Q: What does PBEsol give for AsMnPd5 in P4/mmm?
A: The density of electronic states g(E) within roughly 0.4 eV on either side of the Fermi level is 0.341 states/eV per atom, the DOS spin polarization near EF is 37.05 % and the largest on-site spin moment is 4.018 μ_B.

Task: estimate the PBEsol result for CrRhNi6 in P-6m2.
Answer: density of electronic states g(E) within roughly 0.4 eV on either side of the Fermi level 1.696 states/eV per atom, DOS spin polarization near EF 14.25 % and largest on-site spin moment 1.737 μ_B

Q: What does rev-vdW-DF2 give for Se4Ta7Y in C2/m (two dopants in close proximity)?
A: The density of electronic states g(E) within roughly 0.4 eV on either side of the Fermi level is 0.600 states/eV per atom.

Task: estimate the LDA result for Ni substituting for Ru in La5Ru2Au in Fmmm (1 in 8).
Answer: density of electronic states g(E) within roughly 0.4 eV on either side of the Fermi level 0.998 states/eV per atom

Task: estimate the HSE06 result for CdS4Yb2 in I41/amd.
Answer: density of electronic states g(E) within roughly 0.4 eV on either side of the Fermi level 0.532 states/eV per atom

Task: estimate the r²SCAN+D3(BJ)-ATM+SOC result for CuIn8Ir3 in Pm-3m.
Answer: density of electronic states g(E) within roughly 0.4 eV on either side of the Fermi level 0.451 states/eV per atom and ΔH_mix relative to IrIn2 (Fm-3m) and CuIn2 (Fm-3m) -2.575 meV atom⁻¹

Task: estimate the r²SCAN+SOC result for substitutional In on the Ga site (InGa) in GaRh7 in Fm-3m (1/4 substitution).
Answer: density of electronic states g(E) within roughly 0.4 eV on either side of the Fermi level 0.998 states/eV per atom

Q: What does PBEsol give for a neutral H interstitial in MgRuNiGa in Pmmm (32-atom cell)?
A: The density of electronic states g(E) within roughly 0.4 eV on either side of the Fermi level is 0.516 states/eV per atom.

Q: What does r²SCAN-L give for AlGaZn8 in C2/m?
A: The density of electronic states g(E) within roughly 0.4 eV on either side of the Fermi level is 0.293 states/eV per atom.

Task: estimate the PBEsol result for substitutional Br on the Te site (BrTe) in AlTe2Zr6 in P31m (1/6 substitution).
Answer: density of electronic states g(E) within roughly 0.4 eV on either side of the Fermi level 0.782 states/eV per atom

Task: estimate the r²SCAN-L result for substitutional Pb on the In site (PbIn) in F3FeIn in Pm-3m (1/8 substitution) (remark: doubtful: the cells may be in different spin or electronic states, so their differences needn't come from the stated change).
Answer: density of electronic states g(E) within roughly 0.4 eV on either side of the Fermi level 0.501 states/eV per atom

Q: What does HSE06 give for LaNiSc2 in P4/mmm?
A: The density of electronic states g(E) within roughly 0.4 eV on either side of the Fermi level is 0.864 states/eV per atom.

Task: estimate the AM05 result for a neutral Mg vacancy (site 2 of 7) in Mg14NiSn in Amm2 (32-atom cell).
Answer: density of electronic states g(E) within roughly 0.4 eV on either side of the Fermi level 0.410 states/eV per atom

Task: estimate the HSE06 result for a neutral La antisite on the Ti site (LaTi) in LaO6SrTi2 in I-42m (40-atom supercell).
Answer: density of electronic states g(E) within roughly 0.4 eV on either side of the Fermi level 0.167 states/eV per atom

Task: estimate the PBEsol result for Cu7LaO12 in Im-3.
Answer: density of electronic states g(E) within roughly 0.4 eV on either side of the Fermi level 0.464 states/eV per atom

Task: estimate the vdW-DF3-opt2 result for substitutional Au on the Pd site (AuPd) (next to 3 Al and 8 Mg) in AlGaMg4Pd2 in P-6m2 (1/8 substitution) (remark: doubtful).
Answer: density of electronic states g(E) within roughly 0.4 eV on either side of the Fermi level 0.258 states/eV per atom

Q: What does PBEsol give for Al2BFe6 in P-62m?
A: The density of electronic states g(E) within roughly 0.4 eV on either side of the Fermi level is 0.727 states/eV per atom, the DOS spin polarization near EF is -28.70 % and the largest on-site spin moment is 2.218 μ_B.

Q: What does HSEsol give for a neutral Zn antisite on the Ge site (ZnGe) in Ba4GeZn3 in Pmm2 (32-atom supercell)?
A: The density of electronic states g(E) within roughly 0.4 eV on either side of the Fermi level is 0.738 states/eV per atom.

Q: What does HSE06 give for Sc substituting for Ca in Ca2Pt3CuGa4 in P-4m2 (1 in 8)?
A: The density of electronic states g(E) within roughly 0.4 eV on either side of the Fermi level is 0.407 states/eV per atom.

Q: What does N12 give for CaInPt2 in P63/mmc?
A: The density of electronic states g(E) within roughly 0.4 eV on either side of the Fermi level is 0.417 states/eV per atom.

Task: estimate the HSE06 result for Zr4PtSi in P4/mcc.
Answer: density of electronic states g(E) within roughly 0.4 eV on either side of the Fermi level 0.743 states/eV per atom

Task: estimate the HISS result for substitutional W on the Ti site (WTi) (12-fold site) in CGa2Ti6 in P4/mmm (1/24 substitution).
Answer: density of electronic states g(E) within roughly 0.4 eV on either side of the Fermi level 0.575 states/eV per atom

Q: What does LDA give for a neutral C-site vacancy (VC) (site 2 of 4) in C2Ge2Si3 in Cm (42-atom supercell)?
A: The density of electronic states g(E) within roughly 0.4 eV on either side of the Fermi level is 0.160 states/eV per atom.

Task: estimate the HSE12s+SOC result for a neutral Ni antisite on the Al site (NiAl) (9-fold site) in Al5La3Ni in P31m (27-atom supercell).
Answer: density of electronic states g(E) within roughly 0.4 eV on either side of the Fermi level 0.464 states/eV per atom

Q: What does r2SCAN give for Co7ReFe8 in Fd-3m (far pair)?
A: The density of electronic states g(E) within roughly 0.4 eV on either side of the Fermi level is 0.465 states/eV per atom, the DOS spin polarization near EF is -27.19 %, the total magnetic moment per cell is 73.57 μ_B and the largest on-site spin moment is 3.145 μ_B.

Q: What does HSE06 give for P substituting for Si (site 4 of 10) in SnGe2Si5 in P3m1 (1 in 30)?
A: The density of electronic states g(E) within roughly 0.4 eV on either side of the Fermi level is 0.111 states/eV per atom.

Q: What does r²SCAN+SOC give for substitutional Hf on the Ca site (HfCa) in Ca2Ga4InZn3 in C222 (1/6 substitution)?
A: The density of electronic states g(E) within roughly 0.4 eV on either side of the Fermi level is 0.244 states/eV per atom.

Task: estimate the HSE06 result for Cu5Mg in F-43m.
Answer: density of electronic states g(E) within roughly 0.4 eV on either side of the Fermi level 0.274 states/eV per atom

Task: estimate the HSE06 result for substitutional Ag on the Ir site (Ag_Ir) (site 2 of 3) in Ir5V3 in Amm2 (1/20 substitution).
Answer: density of electronic states g(E) within roughly 0.4 eV on either side of the Fermi level 0.527 states/eV per atom

Q: What does r²SCAN+D3(BJ)-ATM give for CaRh9Y2 in C2/m?
A: The density of electronic states g(E) within roughly 0.4 eV on either side of the Fermi level is 0.940 states/eV per atom.

Q: What does LDA give for I2PdTe in P21/m?
A: The density of electronic states g(E) within roughly 0.4 eV on either side of the Fermi level is 0.234 states/eV per atom.

Task: estimate the r2SCAN result for MoN4Ta4W3 in I4mm.
Answer: density of electronic states g(E) within roughly 0.4 eV on either side of the Fermi level 0.224 states/eV per atom and ΔH_mix relative to TaMoN (P4/nmm) and TaWN (P4/nmm) -0.769 meV atom⁻¹